When the aqueous cleavage of the Si-N bond of Si(OH)3-NH2 (a cluster model of silicon nitride) by H3PO4 (6 further explicit waters, etchant at 1 mol/L, associative path) is calculated with ωB97M-V/SMD//B3LYP-D4 (remark: this method missed its lab check; the vibrations don't confirm a saddle), the E_el(TS1, Si-O formation) − E_el(separated reactants) is -80.8 kJ/mol.
When a Si atom (bonded to 2 H at 1.48 to 1.49 Å, 1 O at 1.64 Å and 1 Ge at 2.39 Å; bonded to the added H; 0.1 Å into the amorphous SiO2 from the Si0.75Ge0.25/SiO2 interface at the channel's lower face) at interstitial H (charge +1; 1.4 Å into the amorphous SiO2 from the Si0.75Ge0.25/SiO2 interface at the channel's lower face) in a stack of Si0.75Ge0.25(001) channel strained to Si with HfO2/SiO2 as gate dielectric is calculated with HSE06 ΔSCF (remark: atoms' shifts narrowly missed their lab check; one small model of the interface; the alloy is an ordered stand-in; not converged with the cell's size; the frozen core made Si's shifts 12% too large in test molecules), the E_B(Si 2p, with defect) − E_B(Si 2p, same atom without defect) is 0.45 eV.
We ran optB88-vdW//rev-vdW-DF2 on the reaction WO2Cl2* → WO2Cl* + Cl* on Si-terminated tetragonal WSi2(112) precovered with 18.5 W per nm² (1.24 nm² cell) (remark: the same calculation in rev-vdW-DF2 missed its lab check on clean surfaces' barriers; the surface itself rearranges; the layer is metastable) and found that its apparent activation energy relative to the gas-phase reactant is -7.47 eV.
We ran HSE06-D3(BJ)//r²SCAN+rVV10 with a CCSD(T) cluster correction on the reaction O-H* + AlMe3 → O-AlMe2* + CH4 (first ligand exchange) on low-cristobalite SiO2(101) carrying 2.4 TMS-capped sites (OSiMe3) and 2.4 OH per nm² (calculated in a cell of 1.63 square nanometers) (remark: not checked against measurements; includes a rearrangement after desorption) and found that its desorption energy of the gas-phase product is -0.22 eV.
We ran RPBE//rev-vdW-DF2 on the reaction Rh(EtCp)* + O* → Rh* + cyclo[C(CH2CH3)CH(O)CHCHCH]* on Rh(100) (remark: this method puts whole depositions too far uphill) and found that its reaction energy for separately adsorbed reactants and products is 1.04 eV.
We ran DD-PBE0 on HSE06 geometries on Co at the Ti position in anatase titania (charge +2, spin 3/2, about C1 symmetry, nucleus: O with 1 Co at 1.76 Å and 2 Ti at 2.02 to 2.08 Å, 1.76 Å from the atom with the most spin) (remark: a lower, rearranged state exists) and found that its ¹⁷O isotropic hyperfine coupling constant is -6.44 MHz, its anisotropic part b of the ¹⁷O hyperfine interaction (A∥ = a_iso + 2b) is -14.9 MHz, its ¹⁷O quadrupole coupling constant is -3.78 MHz and its Voronoi spin population of the atom is 0.243 electrons.
When wurtzite ZnO with Na on 4.17% of the cation sites and Al on 4.17% of the cation sites (stress-free, one quasi-random Zn44Na2Al2O48 cell, lowest unconstrained path found for polarization reversal in 48 formula units) is calculated with r²SCAN+rVV10 (remark: not checked against measurements), the ferroelectric switching barrier is 58.4 meV per formula unit.
When the V_Al–He complex in Al3Ru2 in I4/mmm (minimum-energy V_Al site, local environment of He: 9 Al, 5 Ru) is calculated with r2SCAN, the ħω_min of the three He normal modes (frozen host) is 53 meV, the energy quantum of the second-highest of the three localised helium vibrations with the host held fixed is 53 meV and the vibrational quantum hν of He in a rigid host (stiffest of three modes) is 63 meV.
When O interstitial near the interface of SiO2 on the (0001) and (000-1) faces of 4H-SiC, model 3 (SiO2/4H-SiC interface 1 (Si face, (0001)), 4.6 Å into the 4H-SiC, bonded to 1 C and 1 Si for q = 0, to 3 Si for q = -2) is calculated with HSE06 (remark: one site in one model; shallow levels aren't counted), the stable charge state q at E_F = E_V (4H-SiC) is 0.00 e and the thermodynamically stable charge state with the Fermi level at the 4H-SiC CBM is -2 e.
We ran r2SCAN on O_i in a-In-Ga-Zn-O (In:Ga:Zn = 1:4:1) (at a site where it rests at charge 0 as a peroxide ion, with O bonded to Ga at 2.06 Å, In at 2.26 Å, Zn at 2.29 Å, and O bonded to Ga at 1.97 Å, In at 2.17 Å, Fermi level at the conduction band minimum, against ½O2) (remark: a learned potential made the glass; not checked against measurements, and a related check on crystals missed; one site in one model) and found that its formation energy in charge state -2 is -1.03 eV.
We ran r²SCAN with HSE06 band edges on Pd on Zr's site in ZrSiO4 in I41/amd (with the pure elements as reservoirs) (remark: not checked against measurements) and found that its defect formation energy E^f for a mid-gap Fermi level is 11.91 eV and its ground-state defect charge for E_F − E_V = E_g/2 is -2 e.
We ran HSE06 ΔSCF on r²SCAN+rVV10 geometries on a surface Si atom (bonded to 3 N, and to C of the adsorbate; 0.2 Å below the adsorbate-free surface's top heavy atom; one of 2 alike) beside reacted GaEt3 (split into C2H5Ga (on N) and 2 × C2H5 (on Si)) on bare β-Si3N4(0001) (coverage 0.67 per nm²) (remark: its lab check passed, but had no case like this; the surface is metastable, as it has a lower form; other products may be lower) and found that its E_B(Si 2p3/2) (adsorbate-free surface E_vac = 0, calibrated to one experimental line) is 106.66 eV and its Si 2p3/2 chemical shift referenced to the substrate's own Si 2p3/2 line is -0.15 eV.
We ran HSE06 on r²SCAN geometries on a Zn atom (bonded to 4 O; 3.17 Å from the defect) at an O vacancy (charge +2; the missing O was bonded to 1 Ga and 3 Zn; nearest metals Ga at 2.1 Å, Zn at 2.3 Å, Zn at 2.4 Å, Zn at 2.5 Å and Zn at 3.2 Å) in amorphous Ga-Zn oxide (Ga:Zn = 1:2) (remark: such values missed their lab check; a learned potential made the glass) and found that its electric quadrupole interaction constant C_Q(⁶⁷Zn) is -17.4 MHz.
When an O atom (bonded to 2 Ga and 1 Zn; 3.24 Å from the defect) at an O vacancy holding one H (charge +1; as H on metal; the missing O was bonded to 3 Ga; nearest metals Ga at 1.7 Å, Ga at 2.7 Å, Ga at 2.8 Å, Ga at 3.1 Å and Ga at 3.4 Å) in amorphous Ga-Zn oxide (Ga:Zn = 5:1) is calculated with r2SCAN (remark: such values missed their lab check; a learned potential made the glass), the ¹⁷O quadrupole coupling constant (C_Q) is 4.61 MHz and the asymmetry η_Q of the quadrupole coupling tensor is 0.32.
When an O atom (bonded to 2 In and 1 Zn; 3.37 Å from the defect) at interstitial H (charge -1; as a hydroxyl; nearest metals In at 2.4 Å, In at 2.5 Å, Zn at 2.6 Å, In at 2.7 Å and In at 2.8 Å) in a-In-Zn-O (cation ratio In:Zn = 2:1) is calculated with HSE06 on r²SCAN geometries (remark: such values missed their lab check; a learned potential made the glass; it may ionize in a larger cell; metals trap two of the electrons, and in HSE06 such forms are almost never as stable as charge +1; includes a lasting rearrangement of the glass), the ¹⁷O quadrupole coupling constant (C_Q) is 3.70 MHz.
We ran HSE06 on r²SCAN geometries on a Ga atom (neighbours O at 1.84, 1.84, 1.88 and 1.90 Å; nearest metal In at 3.08 Å; 6.63 Å from the defect) at an O vacancy holding one H (charge 0; as H on metal; the missing O was bonded to 2 Ga and 1 Zn; nearest metals Ga at 1.5 Å, Zn at 2.0 Å, In at 3.0 Å, Zn at 3.2 Å and Zn at 3.3 Å) in amorphous 1:1:2 indium-gallium-zinc oxide (remark: a learned potential made the glass; this form is never the stable one in HSE06) and found that its s-projected atomic spin population (PAW sphere) is 0.007 electrons, its p-orbital spin population in the atom's PAW sphere is 0.006 electrons and its d component of the site-projected spin magnetisation (PAW sphere) is 0.001 electrons.
When a Zn atom (neighbours O at 1.87, 1.90 and 2.17 Å; H at 1.62 Å; nearest metal Zn at 2.95 Å; 1.62 Å from the defect) at an O vacancy holding one H (charge +1; as H on metal; the missing O was bonded to 1 Ga and 2 Zn; nearest metals Zn at 1.7 Å, Zn at 1.8 Å, Ga at 2.9 Å, Zn at 3.0 Å and Zn at 3.5 Å) in amorphous Ga-Zn oxide (Ga:Zn = 1:5) is calculated with r2SCAN (remark: such values missed their lab check; a learned potential made the glass), the electric quadrupole interaction constant C_Q(⁶⁷Zn) is 32.1 MHz and the asymmetry η_Q of the quadrupole coupling tensor is 0.44.
When Si cluster model Si(SiH3)2(OH)-H undergoing Si-H oxidation by H2SO5 in water (3 extra explicit H2O, preassociated etchant at 1 mol/L, multistep oxidation) is calculated with B3LYP-D4/C-PCM (remark: this method missed its lab check), the Gibbs free energy rise ΔG (25 °C, between the two barrier-defining points of ωB97M-V) is 100.5 kJ/mol.
We ran transition-state theory on PBEsol with r²SCAN+rVV10's prefactor on a single Al adatom at an A step (with a square microfacet), with In in every second site of its edge, of Al(111) (remark: the same calculation in r2SCAN+rVV10 missed its lab check on barriers; the adatom is metastable, as it's lower once it enters or rearranges the surface; the added element's arrangement is assumed; only a scale, as the barrier is under 3 kT) and found that its terrace site-to-site jump frequency per path at 25 °C is 5.7e+11 s⁻¹, its terrace site-to-site jump frequency per path at 100 °C is 8.2e+11 s⁻¹, its terrace site-to-site jump frequency per path at 250 °C is 1.2e+12 s⁻¹ and its terrace site-to-site jump frequency per path at 400 °C is 1.6e+12 s⁻¹.
We ran r²SCAN+rVV10 on free-standing rs-AlN(110) (bulk space group Fm-3m, thickness of 10 cation layers) (2×2 slab model with a 46 Å² cross section, 2 HF added to each of its two faces) (remark: not checked against measurements) and found that its deviation of the cation interplanar spacing d_1,2 from its bulk value (planes indexed from the surface, averaged over the two film surfaces) is -10.4 %, its deviation of the cation interplanar spacing d_2,3 from its bulk value (planes indexed from the surface, averaged over the two film surfaces) is 5.8 %, its deviation of the cation interplanar spacing d_3,4 from its bulk value (planes indexed from the surface, averaged over the two film surfaces) is -2.5 %, its deviation of the cation interplanar spacing d_4,5 from its bulk value (planes indexed from the surface, averaged over the two film surfaces) is 1.5 % and its deviation of the cation interplanar spacing d_5,6 from its bulk value (planes indexed from the surface, averaged over the two film surfaces) is -1.1 %.
We ran r²SCAN+rVV10 on Ru_2 supported on non-terminated Si(100) with a p(2×2) buckled-dimer structure (lowest-energy isomer located, incl. any surface reaction) (remark: an atom lies within the surface; the lowest form lies wholly beneath the top layer; it reacts with the surface, and a lower structure may well be missing) and found that its adhesion energy from a single-point free-cluster reference at the supported geometry (positive if bound) is 12.00 eV.
We ran RPBE//rev-vdW-DF2 on the surface reaction CH3OH* → CH3O* + H* over Mo(110) in the presence of 2.3 adsorbed acac groups per nm² (1.75 nm² cell, acac: acetylacetonate) (remark: the layer has a lower arrangement that the search missed; the barrier may be too high, as the path starts above the reactants' lowest state; any barrier to entering the layer is left out) and found that its apparent activation energy relative to the gas-phase reactant is 0.62 eV.
When a complex of Si at the Hf position and a missing Hf atom in monoclinic hafnium dioxide (charge -3, C1 symmetry, local vibrational mode: the 3rd highest of 3, mainly a stretch of O-Si) is calculated with PBEsol at r²SCAN's lattice (remark: its lab check passed, but had no case like this; may lie within the host's longitudinal optical band), the ω_harm is 840 cm⁻¹.
When interstitial F in rock-salt PbSe in Fm-3m is calculated with r²SCAN+rVV10 with HSE06 band edges (remark: a lower state may be missing; this method missed its lab check), the most positive thermodynamically stable charge state is 0.00 e and the lowest charge state that is stable is -1 e.
We ran ωB97M-V/SMD//B3LYP-D4 on the aqueous cleavage of the Si-O bond of Si(OH)F2-OSiH3 (a cluster model of SiO2) by water (6 further explicit waters, in pure water, associative path) (remark: this method missed its lab check) and found that its electronic energy of the pre-reaction complex with respect to the separated reactants is -41.8 kJ/mol, its E_el(TS1, Si-O formation) − E_el(separated reactants) is -34.8 kJ/mol, its electronic energy ΔE of the first intermediate (an adduct) with the separated reactants as zero is -46.9 kJ/mol, its electronic energy of the second transition state (hydrogen transfer) with respect to the isolated reactants is -39.0 kJ/mol, its electronic energy of the addition intermediate Int2 relative to the separated-reactant asymptote is -48.9 kJ/mol and its electronic energy of transition state 3, where the silicon–oxygen bond breaks and hydrogen is transferred, relative to infinitely separated reactants is -24.2 kJ/mol.
When gaseous BMe3(NHMe2) (name: (dimethylamine)trimethylboron) is calculated with r²SCAN-D4//ωB97X-D3(BJ) (remark: not checked against measurements), the vertical IE is 9.01 eV and the IP_ad is 7.94 eV.
When O on N's site in Si2N2O in Cmc21 (net spin 0 μB at charge -1 and 1 μB at charge -2, in a metastable form at charge -2) is calculated with HSE06 (remark: one charge is never the lowest (negative U); one charge would lose its carrier to a band; from an extrapolated curve; such barriers missed their lab check, and real ones can be far lower), the Marcus barrier for electron capture in charge state -1 is 0.43 eV.
When the reaction Ru(tmm)(CO)3* → Ru(CO)3* + tmm* on Al-terminated RuAl(100) precovered with 5.0 C2H5 per nm² (1.61 nm² cell, tmm: trimethylenemethane) is calculated with RPBE//rev-vdW-DF2 (remark: DFT didn't follow the whole path; the reactant is unbound in this method, so this means little), the intrinsic activation energy of the surface step, from the adsorbed reactant is 4.00 eV.
We ran PBEsol on HSE06 geometries on P on Si's site next to Ti on Hf's site in HfSiO4 in I41/amd (charge -2, spin 1/2, about C1 symmetry, nucleus: O with 1 P at 1.57 Å, 1 Hf at 2.10 Å and 1 Ti at 2.55 Å, 2.55 Å from the atom with the most spin) and found that its ¹⁷O isotropic hyperfine coupling constant is -7.14 MHz, its anisotropic part b of the ¹⁷O hyperfine interaction (A∥ = a_iso + 2b) is -0.56 MHz, its ¹⁷O quadrupole coupling constant is -4.99 MHz and its Voronoi spin population of the atom is 0.005 electrons.
We ran RPBE on r²SCAN geometries on cobalt on a titanium site at a coherent twin boundary on (111) passing through the cation plane in TiN (titanium mononitride) in Fm-3m (remark: not checked against measurements) and found that its segregation energy at the site closest to the fault plane (negative = bound) is 0.329 eV and its ΔE_seg (most favorable site near the fault, negative = segregation favored) is 0.024 eV.
We ran transition-state theory on RPBE on a single W adatom on Cu(100) with Pt in a quarter of its top layer (remark: not checked against measurements; the search for paths was incomplete; a lower route may have been missed; a lower site may have been missed; the adatom is metastable, as it's lower once it enters or rearranges the surface; a saddle lies slightly off the traced path; functionals disagree on its spin; the added element's arrangement is assumed; the prefactor is assumed, and may be tenfold off) and found that its per-path rate constant for adatom exchange with a surface atom at 25 °C is 1.5e+06 s⁻¹, its per-path rate constant for adatom exchange with a surface atom at 100 °C is 3.9e+07 s⁻¹, its per-path rate constant for adatom exchange with a surface atom at 250 °C is 1.8e+09 s⁻¹ and its per-path rate constant for adatom exchange with a surface atom at 400 °C is 1.6e+10 s⁻¹.
We ran ωB97X-D3(BJ) on the gas-phase oxidative addition Ir(CH2CHCH2)(CO)3 + N2H4 → Ir(CH2CHCH2)(NH2)2(CO)3 and found that its Hirshfeld charge at the Ir center of the product is 0.25 e.